r²SCAN+SOC run on tetragonal LaPd2Au4 (space group I4/mmm, No. 139) finished: heat of formation = -0.57 eV/atom